Simulation summary

| Formula | System | Theory | Remark | Result |
|---|---|---|---|---|
| a shorted capacitor of polar (Pca21) HfO2 (001) between C-ended TaC(111) electrodes | 8 cation planes thick, rock-salt TaC strained to fit the film, single domain, polarization counted from cubic fluorite | TASK on r2SCAN+rVV10 geometries | the same calculation in r2SCAN+rVV10 missed its lab check; an electrode reconstructed; an interface reacted; includes any change in the interface's bonding | electron barrier change ΔΦn upon polarization switching (away from the electrode minus toward it) -0.52 eV |
| H3O⁺-assisted hydrolysis of the Sn–N bond of Sn(OH)3-NHSn(OH)3 (a model cluster for the oxidized tin nitride surface) in water | 3 additional explicit water molecules, 1 M etchant, hydrolysis | r2SCAN-D4/SMD//B3LYP-D4 | this method missed its lab check; no saddle was found, so a constrained structure stands in for it; includes the metal's uptake of water; the metal may hold too few waters; forms with a further bridge, which can be much lower, were left out | Gibbs energy of activation Δ‡G from separated reactants (tin–nitrogen bond cleavage, T = 25 °C) -56.4 kJ mol⁻¹ |